DFT results

When the (100) surface plane of Ca3Ag2F8 (P2/m, No. 10) (13.3 Å film) is calculated with DFT (r2SCAN), the ionisation energy is 5.7 eV.

We ran r²SCAN+D3(BJ)+SOC on an atomically thin sheet of MoSSe (R3m, No. 160) (1 layer) (remark: doubtful) and found that its ionisation energy is 6.2 eV.

When a thin (110)-oriented layer of magnesium metagermanate (MgGeO3) (about 8 Å thick, with Se for the outermost O) is calculated with DFT (r2SCAN), the ionisation energy is 5.1 eV.

When the (001) surface plane of NaRuBi2O6 (P21/c, No. 14) (4.0 Å film) is calculated with hybrid DFT (HSE06) (remark: not the ground state), the ionisation energy is 5.3 eV.

When the (100) surface of PbCd4Te5 (Imm2) (6.9 Å film) is calculated with hybrid DFT (HSE06), the ionisation energy is 5.3 eV.

When the (110) surface plane of francium astatide (FrAt) (Pm-3m, No. 221) (6.6 Å film) is calculated with DFT (r2SCAN), the ionisation energy is 5.0 eV.

When an atomically thin sheet of Pd3V2S8 (P-3m1, No. 164) (1 layer) is calculated with vdW-DF, the ionisation energy is 6.9 eV.

When the (11-20) surface plane of wurtsalt ZnZrN2 (P3m1, No. 156) (8.2 Å film) is calculated with DFT (r2SCAN), the ionisation energy is 4.5 eV.

In experiments on Cu2O (Pn-3m), the ionisation energy is 5.4 eV. When the (311) surface plane of cuprite dicopper oxide (7.6 Å film) is calculated with hybrid DFT (HSE06), the ionisation energy is 5.7 eV.

We ran HISS on a sheet of In2ZrI6 (R-3) (3 layers) and found that its ionisation energy is 6.1 eV.

When an atomically thin sheet of InSbSe (Cm, No. 8) (1 layer) is calculated with mTASK (remark: doubtful: the run may have ended in a false, metastable or unconverged electronic or spin state), the ionisation energy is 5.3 eV.

We ran HISS on the (010) surface plane of Rb2HOBr (P21/m, No. 11) (6.6 Å film) and found that its ionisation energy is 6.0 eV.

When the (11-20) surface plane of ordered GeS0.5Te0.5 (R3m, No. 160) (6.0 Å film) is calculated with hybrid DFT (HSE06), the ionisation energy is 4.9 eV.

We ran HSEsol on S incorporated on the Se sublattice (site 2 of 3) in a sheet of ordered MoSe1.5Te0.5 (1 in 18) (remark: doubtful) and found that its ionisation energy is 5.9 eV.

When the (010) surface plane of Pb4Cd2S3Se3 (C2/m, No. 12) (12.4 Å film) is calculated with DFT (LDA), the ionisation energy is 4.8 eV.

When an atomically thin sheet of ZrBrCl (R3m, No. 160) (2 layers) is calculated with r²SCAN+D3(BJ) (remark: doubtful), the ionisation energy is 4.2 eV.

When the (100) surface plane of ordered Cd0.5Zn0.5S (P-4m2, No. 115) (13.8 Å film) is calculated with DFT (r2SCAN), the ionisation energy is 6.2 eV.

When the (010) surface plane of BeCdSe2 (Pmc21, No. 26) (13.9 Å film) is calculated with hybrid DFT (HSE06), the ionisation energy is 5.9 eV.

When the (001) surface of RbO4I (I41/a) (9.7 Å film) is calculated with hybrid DFT (HSE06), the ionisation energy is 9.0 eV.

When the (100) surface plane of AuAg2SiSe4 (I-42m, No. 121) (11.5 Å film) is calculated with BEEF-vdW, the ionisation energy is 6.0 eV.

When a sheet of HgTeSe2 (C2/m) (1 layer) is calculated with rVV10, the ionisation energy is 5.6 eV.

When a thin (110)-oriented layer of TaOsSb (about 13 Å thick (on the ordered crystal's own axes)) is calculated with HISS+SOC, the ionisation energy is 4.4 eV.

We ran r²SCAN+D3(BJ) on an atomically thin sheet of ZrTeS4 and found that its ionisation energy is 6.2 eV.

We ran DFT (r2SCAN) on the (010) surface plane of GaAlS2Se (Cm, No. 8) (5.6 Å film) (remark: doubtful: the cells may differ in a second way, such as a distortion that only some of them made, so their differences needn't come from the stated change) and found that its ionisation energy is 6.5 eV.